Simulation summary

Task: estimate the PBEsol result for AlO in Imm2 (-2% biaxial strain in the (010) plane).
Answer: volume 14.3 Å³/atom

Task: estimate the HSE06 result for Eu2AgAuAs2 in P-6m2 (+3% uniaxial strain along [1-100]).
Answer: net magnetic moment 2.33 μB/atom

Q: What does PBEsol+U give for cubic perovskite NaTaO3 (remark: doubtful)?
A: The mean electron effective mass is 0.39 m_e.

Task: estimate the PBEsol result for Pt2Ag5Au5 in Pmmm (-1% uniaxial strain along [010]).
Answer: volume 16.4 Å³/atom